gaseous LaCl3(NHMe2), name: trichloro(dimethylamine)lanthanum / ωB97M-V without VV10//ωB97X-D3(BJ) / μ: 4.44 D
c-silicon, Te_Si, net magnetization 1 μB (q = +1), 0 μB (q = 0) / DD-r2SCAN / generalised configuration coordinate offset ΔQ between the +1 and 0 charge states: 0.31 amu^½ Å / largest atomic displacement between the +1 and 0 charge states: 0.02 Å
reaction 1/2 [Cu(iPr-amd)]2(g) + 3 Al(CH3)3(g) + 7/2 H2(g) → CuAl2(s) + Al(iPr-amd)(CH3)2(g) + 7 CH4(g), iPr-amd: N,N'-diisopropylacetamidinate / optB88-vdW//rev-vdW-DF2 (remark: this method missed its lab check, putting depositions too far uphill) / E_elec(products) − E_elec(reactants): -6.84 eV / reaction free energy ΔG(T = 200 °C, pi = 1 bar for each gas): -6.19 eV / reaction free energy ΔG(T = 300 °C, pi = 1 bar for each gas): -6.18 eV / reaction free energy ΔG(T = 400 °C, pi = 1 bar for each gas): -6.15 eV
cubic gallium arsenide, Ge_As, using elemental reference phases for the atomic chemical potentials / hybrid DFT (HSE06) (remark: not checked against measurements) / formation energy with the Fermi level at midgap: 1.15 eV / thermodynamically stable charge state at EF = E_VBM + Eg/2: -1 e / defect formation energy ΔHD,q (q = 0, EF = EV): 1.65 eV / defect formation energy ΔHD,q (q = -1, EF = EV): 1.82 eV
HfO2(-111) (monoclinic, hydroxylated, 2.3 terminal OH nm⁻² + 2.3 bridging OH nm⁻²), surface O atom (bonded to 3 Hf, and to Si of the adsorbate; 1.2 Å below the adsorbate-free surface's top heavy atom) beside intact adsorbed Si2H6, surface coverage 0.76 nm⁻² / PBEsol ΔSCF on r2SCAN+rVV10 geometries (remark: its lab check passed, but had no case like this) / EB(O 1s) (adsorbate-free surface E_vac = 0, calibrated to one experimental line): 536.11 eV / O 1s core-level shift with respect to the substrate line: 0.77 eV
interstitial F in amorphous In2O3, at a site where it rests at charge -1 as a fluoride ion, with F bonded to In at 2.11 Å, In at 2.28 Å, Fermi level at the conduction band minimum, against ½F2 / hybrid DFT (HSE06) (remark: a learned potential made the glass; not checked against measurements; one site in one model) / formation energy in charge state -1: -2.28 eV
non-crystalline In–Ga–Zn oxide with [In]:[Ga]:[Zn] = 2:1:1, O atom (bonded to 1 In and 2 Ga; 2.59 Å from the defect) at interstitial H (charge +1; as a hydroxyl; nearest metals In at 2.7 Å, In at 2.7 Å, In at 2.8 Å, In at 3.2 Å and Ga at 3.4 Å) / DFT (r2SCAN) (remark: such values missed their lab check; a learned potential made the glass) / ¹⁷O quadrupolar coupling constant C_Q: 5.13 MHz / electric field gradient asymmetry parameter: 0.19
Ru (space group P63/mmc), In on Ru's site / PBEsol + defect scattering theory / Tr(Δρ0)/(3c) (c → 0): 7.37 μΩ cm per at.%
the aqueous equilibrium [Ga(H2O)6]³⁺ + CH3O3S⁻ ⇌ [Ga(CH3O3S)(H2O)5]²⁺ + H2O, ligand, in any protonation state: methanesulfonate / ωB97M-V/SMD//B3LYP-D4 with 12 explicit outer waters plus a DLPNO-CCSD(T) correction found without them (remark: the same calculation in ωB97M-V/SMD missed its lab check; the method's mean absolute error on like measurements is 2.3 log units) / log K for binding at 25 °C: 2.0
low-density non-crystalline InGaZnO4 (mass density 5.24 g/cm³), O atom (bonded to 3 In and 2 Zn; to 3 In and 1 Zn without the defect; 3.98 Å from the defect) at an O vacancy (charge +2; the missing O was bonded to 2 In and 1 Zn; nearest metals In at 2.0 Å, In at 2.1 Å, Zn at 2.3 Å, Ga at 3.1 Å and Zn at 3.2 Å) / HSE06 on r2SCAN geometries (remark: such values missed their lab check; a learned potential made the glass; includes a lasting rearrangement of the glass) / ¹⁷O quadrupolar coupling constant C_Q: -0.57 MHz
reaction CO* → C* + O* on N-terminated ε-TaN(10-11) / r2SCAN+rVV10//rev-vdW-DF2 (remark: not checked against measurements) / ΔrE for separately adsorbed species: -1.44 eV
polar orthorhombic (Pca21) HfO2 with Si on 6.25% of the cation sites, (001) film with εxx = εyy = -3% in the film plane, one Hf30Si2O64 SQS supercell, homogeneous reversal, former spacer layers carrying the polarization afterwards and former polar layers acting as spacers / DFT-PBEsol (remark: the same calculation in r2SCAN+rVV10 missed its lab check; real films switch at far lower fields) / intrinsic coercive field from the maximum slope of the switching path, forward: 17.0 MV/cm / Ec (intrinsic, max. path slope, backward): 16.9 MV/cm
Cu (copper) (space group Fm-3m), solute Ag on the (111) surface, unreconstructed stepped (557) surface with 12.4 Å wide terraces and close-packed A-type steps ({100}-type microfacets), one Ag every 7.6 Å along the step direction / r2SCAN+rVV10 on rescaled PBEsol geometries (remark: not checked against measurements) / step binding energy (most stable step site vs. most stable terrace site, positive if the step is favored): 0.19 eV / ΔE_step per unit step length (Ag, terrace → step): -26 meV/Å / log10 enrichment factor of the preferred step site over the preferred terrace site from dilute-limit Boltzmann statistics at 25 °C: 3.3 / log10 enrichment factor of the preferred step site over the preferred terrace site from dilute-limit Boltzmann statistics at 200 °C: 2.1 / log10 enrichment factor of the preferred step site over the preferred terrace site from dilute-limit Boltzmann statistics at 400 °C: 1.5
gas-phase reaction InHMe2 → InHMe + Me / a collision-limit estimate on ωB97M-V//PBE0-D3(BJ) (remark: not checked against measurements) / log10(k∞,max/s⁻¹) at 200 °C: -12.0 / log10(k∞,max/s⁻¹) at 300 °C: -6.7 / log10(k∞,max/s⁻¹) at 400 °C: -3.1
reaction ZrF(OH)(g) + e⁻ → ZrF⁺(g) + OH⁻(g) + e⁻ / PBE0-D3(BJ)//ωB97X-D3(BJ) (remark: not checked against measurements; a ground state's spin is unsure) / Eth (thermochemical, 0 K): 10.59 eV
fluorite-type Sn2Pt, geometry optimized at the r²SCAN level / PBEsol + Boltzmann transport with a constant mean free path (remark: not checked against measurements) / orbital contribution to the transverse MR ratio (3-axis avg., B·λ = 100 T·nm): 0.99 % / orbital contribution to the transverse MR ratio (3-axis avg., B·λ = 1000 T·nm): 32 % / orbital LMR at B × MFP = 100 T nm (mean of three axes): 0.47 % / orbital LMR at B × MFP = 1000 T nm (mean of three axes): 7.8 %